Si at the Σ11 (113) symmetric tilt grain boundary about [1-10] in bcc Mo, solute at the Mo site with the most free volume, 1 atom per 0.99 nm² by DFT (r2SCAN) (remark: this method missed its lab check) -> ΔE_seg (bulk Mo substitutional reference, negative = exothermic segregation) 0.46 eV